ZnInGaO4 (R3m), Cd on Zn's site
functional: DD-RSH-CAM
remark: this charge state isn't settled
distance from the Cd atom to its nearest neighbour, O (charge +1): 2.10 Å
displacement of the Cd atom from the lattice site (charge +1): 0.16 Å
distance from the Cd atom to its nearest neighbour, O (charge 0): 2.11 Å
displacement of the Cd atom from the lattice site (charge 0): 0.02 Å

sapphire (Al<sub>2</sub>O<sub>3</sub>), Cd-for-Al substitution (Cd<sub>Al</sub>)
functional: DD-RSH-CAM
remark: this charge state isn't settled
distance from the Cd atom to its nearest neighbour, O (charge +2): 2.03 Å
displacement of the Cd atom from the lattice site (charge +2): 0.36 Å
distance from the Cd atom to its nearest neighbour, O (charge +1): 2.02 Å
displacement of the Cd atom from the lattice site (charge +1): 0.27 Å
distance from the Cd atom to its nearest neighbour, O (charge -1): 2.04 Å
displacement of the Cd atom from the lattice site (charge -1): 0.28 Å

polar orthorhombic ZrO<sub>2</sub>, Cd-for-Zr substitution (Cd<sub>Zr</sub>)
functional: r²SCAN
remark: this charge state isn't settled
distance from the Cd atom to its nearest neighbour, O (charge +1): 2.12 Å
displacement of the Cd atom from the lattice site (charge +1): 0.07 Å